HCl* + * → Cl* + H* on Si-terminated Mo5Si3(110), with * a surface site by optB88-vdW//rev-vdW-DF2 (remark: the same calculation in rev-vdW-DF2 missed its lab check) -> barrier height from the adsorbed reactant to the transition state 0.10 eV, apparent activation barrier, referenced to the gas-phase reactant -0.18 eV
amorphous In-Ga-Zn oxide (In:Ga:Zn = 3:1:2), In atom (bonded to 5 O at 2.07 to 2.42 Å), defect-free, quenched sample 2 by LAK on r2SCAN geometries (remark: such values missed their lab check, which had only other elements; a learned potential made the glass) -> ¹¹⁵In quadrupolar coupling constant C_Q -259 MHz